First-principles data

1. Tl4Ru6O19 (space group #146): r²SCAN largest local moment 1.15 μB, Js 0.01 T, spin polarization ratio at the Fermi energy (absolute value) 36 %, energy of the lowest non-ferromagnetic order relative to the ferromagnetic state -84 meV per magnetic atom
2. Hf8Si8PSe3S4 (space group #99): r²SCAN K0 133 GPa
3. Al4Zr3Ta3N12 (space group #166): r²SCAN calculated Eg 0.0 eV
4. Cu5AuGa2Al4O12 (space group #10): r²SCAN volume 10 A^3/atom
5. LaRu3B2(21-31) surface (space group #191): r²SCAN surface energy σ 2.0 J m-2
6. Mg11Be12Al3Si23P47 (space group #1): LAK volume 19 A^3/atom
7. TiNb3S6 (space group #182): r2SCAN+rVV10 (remark: the magnetic order is undecided) magnetic moment per atom 0.1 Bohr magnetons per atom
8. NaLaNi4In4 (space group #10): PBEsol density ρ 7.18 g/cm³, decomposition energy (negative if stable) 96 meV per atom, Fermi-level density of states 0.54 per eV per atom
9. CuZr2N3 (space group #166): HSE06 volume 13 A^3/atom
10. Ba2Sr2Ga2TiTeO12 (space group #166): HSE06 calculated min. direct gap 2.65 eV
11. Sc2Hf2N3 (space group R-3m): r²SCAN volume 13 A^3/atom
12. Ag12Ti5SnS18 (space group P21): r2SCAN+rVV10 magnetic moment per atom 0.0 Bohr magnetons per atom
13. MnTi2N3 (space group #139): r²SCAN K0 240 GPa
14. spinel CdSc2Se4: r²SCAN magnetic moment per atom 0.0 Bohr magnetons per atom
15. Th3CN2 (space group #164): r²SCAN elastic shear modulus 88 GPa, E-modulus 225 GPa
16. La4Y2O9(20-1) surface (space group #12): G₀W₀@r2SCAN, with the vacuum from r2SCAN (remark: about 0.5 eV less on a face of like energy) IP (G0W0, most stable surface) 6.91 eV